Task: estimate the PBEsol ΔSCF on r2SCAN+rVV10 geometries result for a C atom (in C8H23N2Si; bonded to 2 H, N and C; C-N 1.46 Å, C-C 1.52 Å; one of 2 alike) of reacted SiH2(NEt2)2 (turned into C8H23N2Si (with H from the slab, on Ru)) on H-covered Ru(0001) (θ = 1 ML, fcc sites) (θ = 0.63 nm⁻²) (remark: its lab check passed, but had no case like this; other products may be lower; the hole is probably overscreened in this small cell).
Answer: C 1s binding energy (referenced to the Fermi level, calibrated to one measured line) 285.91 eV

Task: estimate the DD-PBE0 on HSE06 geometries result for a Rh(Al) center in alpha-aluminum(III) oxide (charge +1, spin 1/2, about C1 symmetry, nucleus: Rh with 6 O at 1.94 to 1.98 Å, part of the defect and with the most spin) (remark: transition-metal guests' couplings missed their lab check; the orbital term is left out, and may be large).
Answer: ¹⁰³Rh isotropic hyperfine parameter a 47.8 MHz and anisotropic ¹⁰³Rh hyperfine constant b (A∥ = a + 2b) -24.3 MHz

Task: estimate the DD-PBE0 on HSE06 geometries result for Sn(Si)–Hf(Si) in α-quartz silicon(IV) oxide [#154] (charge -1, spin 1/2, about C1 symmetry, nucleus: O with 1 Si at 1.59 Å and 1 Sn at 1.99 Å, 1.99 Å from the atom with the most spin) (remark: a lower, rearranged state exists).
Answer: isotropic hyperfine interaction with the oxygen-17 nucleus -50.4 MHz, ¹⁷O anisotropic hfi parameter (A∥ − a)/2 -9.35 MHz, e²qQ/h for ¹⁷O -4.22 MHz and Voronoi spin population of the atom 0.057 electrons

Task: estimate the DFT (r2SCAN) result for the oxygen interstitial (O_i) in the vicinity of the bixbyite In2O3(001)–amorphous Al2O3 interface (site 2.7 Å deep on the a-Al2O3 side of interface 2, coordination 1 Al + 1 In + 1 O for q = +2, 2 Al + 2 In for q = -2) (remark: one site in one model; a metastable level in HSE06; the defect moves or rebonds away from this site; not converged with the cell's size; its depth differs with its charge; the same calculation in HSE06 missed its lab check).
Answer: charge-transition level (0/-1) above the valence band edge of bixbyite In2O3 1.63 eV

Task: estimate the hybrid DFT (HSE06) result for Sn(Zn)–Cu(Zn) in zinc monoxide (charge +2, spin 1/2, about C1 symmetry, nucleus: O with 1 Sn at 1.95 Å, 2 Zn at 2.04 Å and 1 Cu at 2.30 Å, 2.3 Å from the atom with the most spin).
Answer: isotropic hyperfine interaction with the oxygen-17 nucleus 2.60 MHz, ¹⁷O anisotropic hfi parameter (A∥ − a)/2 -0.62 MHz, e²qQ/h for ¹⁷O -4.60 MHz, quadrupolar asymmetry parameter η_Q 0.41, Voronoi spin population of the atom -0.001 electrons and N_p↑ − N_p↓ in the atom's PAW sphere 0.001 electrons

Task: estimate the PBE0-D3(BJ)//ωB97X-D3(BJ) result for the gas-phase dissociative ionization e⁻ + La(NH2)(NEtMe)2 → La(NH2)(NEtMe) + NEtMe⁺ (rearranged) + 2 e⁻ (remark: not checked against measurements).
Answer: thermochemical threshold at 0 K 8.57 eV

Task: estimate the PBE0-D3(BJ)/SMD//B3LYP-D4 result for Si-Si bond cleavage in SiH2(SiH3)-SiH3 (a cluster model of silicon) by OH⁻ in aqueous solution (no extra explicit H2O, [etchant] = 1 M, associative mechanism) (remark: this method missed its lab check; no saddle was found, so a constrained structure stands in for it; with so few waters the separated reactants lie too high, so the etchant seems too reactive).
Answer: G(TS2) − G(separated reactants) for the Si–Si bond-breaking step at 25 °C 6.4 kJ/mol

Q: What does RPBE//rev-vdW-DF2 give for C2H4 adsorbed on Ir(211) precovered with 4.4 CO per nm² (1.82 nm² cell) (remark: the same calculation in rev-vdW-DF2 missed its lab check on clean surfaces)?
A: The adsorption energy (negative values indicate binding) is -0.90 eV.

Q: What does r2SCAN on HSE06 geometries give for Ta(Hf)–Mg(Hf) in monoclinic hafnium(IV) oxide (charge -2, spin 1/2, about C1 symmetry, nucleus: Hf with 7 O at 2.05 to 2.24 Å, 3.43 Å from the atom with the most spin) (remark: hardly checked against measurements for such a metal; the isotropic part lacks core polarization)?
A: The ¹⁷⁷Hf isotropic hyperfine parameter a_iso is 20.1 MHz and the axial part (A∥ − A_iso)/2 of the ¹⁷⁷Hf hyperfine tensor is -0.27 MHz.

Task: estimate the HSE06 ΔSCF on r2SCAN geometries result for an O atom (neighbours Ga at 1.87 Å (which has 5 O), In at 2.04 Å (4 O), In at 2.07 Å (6 O); 2.73 Å from the defect) at interstitial H (charge -1; as H on metal; nearest metals Ga at 1.6 Å, In at 2.0 Å, In at 3.3 Å, Ga at 3.4 Å and Ga at 3.5 Å) in non-crystalline In-Ga oxide of metal composition In:Ga = 1:5 (remark: not checked against measurements; a learned potential made the glass; usually not the lowest form at this charge; without the cell's charged background, about 0.2 eV higher per unit of positive charge).
Answer: core-electron binding energy shift ΔCEBE of O 1s from the O mean in the defect-free film -0.27 eV

Q: What does r2SCAN+rVV10 give for Cd replacing B next to a vacant N site in a free-standing h-BN monolayer?
A: The most stable charge state for E_F at midgap is 0.00 e.

Q: What does hybrid DFT (HSE06) give for a Pt(Zr) center in baddeleyite (zirconium(IV) oxide) (charge -3, spin 1/2, about C1 symmetry, nucleus: O with 2 Zr at 1.97 to 2.06 Å and 1 Pt at 2.21 Å, 2.21 Å from the atom with the most spin) (remark: this charge is never the stable one)?
A: The ¹⁷O principal hyperfine coupling constant (smallest in magnitude) is -80.6 MHz, the ¹⁷O principal hyperfine coupling constant (middle by magnitude) is -80.9 MHz, the oxygen-17 hyperfine interaction tensor eigenvalue farthest from zero is -112 MHz and the core contribution to the ¹⁷O Fermi contact term is 7.57 MHz.

Q: What does hybrid DFT (HSE06) give for the Al_Si defect near the interface of SiO2 with the polar faces of Al0.25Ga0.75N (amorphous SiO2 on Al0.25Ga0.75N(000-1) (N face), interface no. 2, 3.8 Å from the interface into the SiO2, site with 4 O nearest neighbours) (remark: one site in one model; shallow levels aren't counted)?
A: The stable defect charge at E_F − E_V = 0, with E_V that of Al0.25Ga0.75N is 0.00 e and the charge state with the lowest formation energy for E_F at the CBM of Al0.25Ga0.75N is -1 e.

Q: What does PBEsol ΔSCF on r2SCAN geometries give for a Zr atom (bonded to 6 O at 2.07 to 2.33 Å and 1 N at 2.35 Å; bonded to the added N; 3.0 Å into the monoclinic ZrO2(010) from the electrode's outer plane) at N on O's site (0.7 Å outside the electrode's outer plane) in a stack of TiN(001)/monoclinic ZrO2(010)/TiN(001) capacitor with excess oxygen (5.5 atoms/nm²) (remark: atoms' shifts narrowly missed their lab check; one small model of the interface; includes a wider rearrangement of the stack; atoms move off their sites; without the defect, a final state screened by an electron from the metal, up to 1 eV under the poorly screened one; a final state screened by an electron from the metal, up to 1 eV under the poorly screened one)?
A: The Zr 3d BE shift vs. the same atom without the defect is 0.12 eV, the Zr 3d ΔBE, initial-state part (with defect minus without, same atom) is 0.28 eV and the final-state (screening) contribution to the Zr 3d binding energy shift relative to the same atom in the defect-free structure is -0.16 eV.

Q: What does DFT (PBEsol) give for interstitial nitrogen at the metastable variant of the coincidence interface of θ-phase CuAl2(001) with Al termination and TaN(0001) with the WC structure and Ta termination (1 solute per 1.08 nm², 3:15 surface unit cell match, twist angle 15°, TaN strain 0.1% and -3.7%) (remark: the same calculation in r2SCAN missed its lab check; an idealized interface, with no sites tried inside the TaN; the clean interface may be only metastable; it's nearly two separate defects in one place; may depend strongly on the coverage; the conductor would break within itself first; the fracture surfaces are metastable)?
A: The Rice-Wang change in work of separation per solute atom, solute on the TaN fracture surface (negative if embrittling) is -0.85 eV.

Task: estimate the DFT (PBEsol) result for the band of the C-O stretch of CO bonded to Mo (the 2nd highest in wavenumber of 3 such; one mode per cell) at the reacting site after the step Mo(CO)6 → Mo(CO)5* + CO* on clean W(110) (cell area 1.1 nm²) (remark: not checked against measurements; the product may have lower forms).
Answer: infrared band strength per cell for out-of-plane polarisation 0.1 km/mol

Q: What does DFT-LDA give for Sr-doped rock-salt CaO (1 Sr replacing Ca in 16 formula units) (relaxed to zero stress in Im-3m, pseudocubic axes chosen a ≤ b ≤ c) (remark: the same calculation in r2SCAN+rVV10 missed its lab check)?
A: The frequency of the soft mode polarized along a is 271 cm^-1, the soft-mode frequency (E ∥ b) is 271 cm^-1, the wavenumber of the soft transverse optical phonon polarised along c is 271 cm^-1, the proportion of the ionic dielectric response along a arising from the soft phonon is 0.83, the ratio of the soft-mode dielectric strength to the ionic permittivity along b is 0.83 and the fraction of the c-axis ionic permittivity due to the soft mode is 0.83.

Task: estimate the LAK ΔSCF on r2SCAN geometries result for an O atom (of a hydroxyl; neighbours Ga at 1.87 Å (which has 4 O), Ga at 1.96 Å (5 O); H at 0.986 Å; 0.99 Å from the defect) at interstitial H (charge -1; as a hydroxyl; nearest metals Ga at 2.5 Å, Ga at 2.5 Å, Ga at 2.7 Å, Ga at 2.9 Å and Ga at 3.1 Å) in Ga2O3 (amorphous) (remark: a learned potential made the glass; metals trap two of the electrons; without the cell's charged background, about 0.2 eV higher per unit of positive charge).
Answer: core-electron binding energy shift ΔCEBE of O 1s from the O mean in the defect-free film 1.60 eV

Task: estimate the LAK on r2SCAN geometries result for an O atom (bonded to 1 In and 2 Ga; 2.72 Å from the defect) at interstitial H (charge -1; as H on metal; nearest metals Ga at 1.6 Å, In at 1.9 Å, Ga at 2.9 Å, In at 3.3 Å and Ga at 3.4 Å) in amorphous In-Ga-Zn-O (In:Ga:Zn = 2:3:1) (remark: such values missed their lab check; a learned potential made the glass; usually not the lowest form at this charge; includes a lasting rearrangement of the glass).
Answer: ¹⁷O quadrupole coupling C_Q (eQV_zz/h) -3.00 MHz

Q: What does DD-PBE0 on HSE06 geometries give for v(O)–Sr(La) in hexagonal lanthanum sesquioxide (charge 0, spin 1/2, on the O site with 6 La at a mean 2.73 Å, about Cs symmetry, nucleus: La with 6 O at 2.30 to 2.72 Å, with the most spin)?
A: The Voronoi spin population of the atom is 0.131 electrons.

Task: estimate the PBE0-D3(BJ) on r2SCAN+rVV10 geometries result for the reaction Si-O + HCl → Si-Cl + H-O of one molecule with one Si-O bond in amorphous Al2SiO5 (at one 1.63 Å bond picked as typical, with the attacked Si bonded to 4 O, and the leaving O to 2 Si at an angle of 137° to the bond) (remark: barely checked against measurements; a learned potential made the glass; other bonds change too; probably about 0.2 eV too low, to judge by coupled cluster on molecules; the search is unsure in glasses with a metal).
Answer: transition-state energy above the molecule's lowest state beside the bond 1.49 eV

Task: estimate the r2SCAN+rVV10 result for a C atom (bonded to 3 H and C; one of 2 alike) of intact adsorbed ZnEt2 on NH2- and NH-covered beta-phase Si3N4(10-10) (4.5 and 4.5 per nm², respectively) (θ = 0.76 nm⁻²).
Answer: shortest C–H bond 1.09 Å, largest bonded C–H distance 1.10 Å, bond distance R(C–C) 1.53 Å and vertical distance above the highest heavy atom of the adsorbate-free surface 1.3 Å

Q: What does r2SCAN+rVV10 give for a surface Si atom (bonded to 3 C, and to O of the adsorbate; 0.1 Å above the adsorbate-free surface's top heavy atom) beside reacted H2O (split into OH (on Si) and H (on C)) on non-passivated (11-20) surface of 4H-SiC (θ = 0.93 nm⁻²) (remark: other products may be lower)?
A: The shortest Si–C bond is 1.82 Å, the largest bonded Si–C distance is 1.95 Å and the Si–O(ads) bond length is 1.65 Å.

Task: estimate the HSE06//r2SCAN+rVV10 result for the reaction O(surface) + 2 HCl(g) → 2 Cl(surface) + H2O(g) on initially bare (100) surface of MgO after replacing 5.7 O per nm² with 2 Cl each (1.41 nm² surface cell) (remark: not checked against measurements; a rebuilt layer, which a real surface needn't reach).
Answer: ΔE_r averaged over the coverage interval starting at 2.8 nm⁻² and ending at this coverage -0.87 eV